First-principles data

deposition of MoSi2(s) from MoI4(g) and 8 SiH3Cl(g), releasing 4 SiCl2(g), 2 SiI2(g) and 12 H2(g); ωB97M(2) with measured sublimation enthalpies and rev-vdW-DF2's formation energy of the solid (remark: the same calculation in ωB97M-V missed its lab check); reaction enthalpy at 298 K: 4.70 eV